1. substrate-free ZrO2 film 3 cation layers thick, cut parallel to the (101) plane of the tetragonal P42/nmc crystal, bare slab, Miller indices for a 3.6 × 3.6 × 5.2 Å cell: r²SCAN+rVV10 (remark: this method missed its lab check) cation layer 1–2 spacing change vs. bulk (layer 1 at surface, avg. of both sides) -1.8 %